Simulation summary

[a calculation of effective masses (r2SCAN on HSE06+D3's structure, without spin-orbit coupling)] orthorhombic antimony selenide iodide [Pnma]: average effective mass of holes = 0.94 m₀, electron density-of-states effective mass = 0.92 m₀, lowest eigenvalue of the electron effective-mass tensor at the r2SCAN level = 0.20 m₀, electron effective mass in the heaviest direction = 0.83 m₀, energy separation to the next conduction band at the CBM = 0.19 eV, density of states effective mass of holes mdh = 3.00 m₀